SiC [P-6m2]
functional: DFT-r2SCAN
remark: doubtful: it includes the strain energy of another functional's geometry
E − E(P3m1): 1479 meV per atom